Simulation summary

Formula & Case & Functional & Remark & C_Q(¹⁷O) [MHz] \\
\hline
underdense amorphous InGaZnO$_4$ of density 5.24 g/cm³ & O atom (bonded to 1 Ga and 2 Zn; to 1 In, 1 Ga and 1 Zn without the defect; 1.63 Å from the defect) at an O vacancy (charge +2; the missing O was bonded to 1 In, 2 Ga and 1 Zn; nearest metals Ga at 1.9 Å, Ga at 2.0 Å, Zn at 2.1 Å, In at 2.5 Å and Zn at 3.7 Å) & LAK on r2SCAN geometries & such values missed their lab check; a learned potential made the glass; includes a lasting rearrangement of the glass & 5.27 \\